{"compound": "Sn6H18F2N2Pd", "space_group": "C2/m", "method": "r2SCAN+rVV10", "ΔEf [eV/atom]": -0.04}
{"compound": "tetragonal Ga₄Pt₅Mn", "space_group": "P4/mmm", "method": "DFT-PBEsol", "calculated density [g/cm3]": 14.85, "average nearest-neighbor distance ⟨dNN⟩ [Å]": 2.665, "cell length a [Å]": 3.235, "length of lattice vector c [Å]": 13.99, "mean radius of the first coordination shell around the platinum site [Å]": 2.776}